Compound	Case	Method	Remark	O 1s XPS binding energy shift (initial-state approximation) referenced to the mean of all O sites in the defect-free film [eV]	Initial-state oxygen 1s core-electron binding energy minus that of the same atom without the defect [eV]
amorphous InGaZnO4	O atom (bonded to 2 In, 1 Ga and 1 Zn; 3.62 Å from the defect) at interstitial H (charge -1; as a hydroxyl; nearest metals Zn at 2.2 Å, Zn at 2.4 Å, In at 2.8 Å, Ga at 2.9 Å and Zn at 3.1 Å)	DFT (r2SCAN)	not checked against measurements; a learned potential made the glass; metals trap two of the electrons, and in HSE06 such forms are almost never as stable as charge +1; includes a lasting rearrangement of the glass; without the cell's charged background, about 0.2 eV higher per unit of positive charge; with the core hole its sign may differ	0.36	-0.01